Crystal & Space group & Case & Theory & Sn–P interatomic distance (4 closest P neighbours) [Å] & Longitudinal force constant Φ$_{L}$(Sn–P) for the 4 P atoms nearest to Sn [eV/Å²] \\
\hline
zinc blende boron phosphide & F$\bar{4}$3m, no. 216 & Sn dopant on a B site, in the q = +1 charge state & r2SCAN & 2.32 & 15.6 \\